Within LAK on r2SCAN geometries, a Ga atom (bonded to 4 O; 3.92 Å from the defect) at an O vacancy holding one H (charge +1; as H on metal; the missing O was bonded to 2 In and 2 Zn; nearest metals In at 2.0 Å, Zn at 2.2 Å, In at 2.2 Å, Zn at 2.3 Å and Ga at 3.4 Å) in amorphous InGaZnO4 of low density (5.24 g/cm³) (remark: such values missed their lab check; a learned potential made the glass) is found to have a ⁷¹Ga NMR quadrupolar coupling parameter C_Q of 19.1 MHz.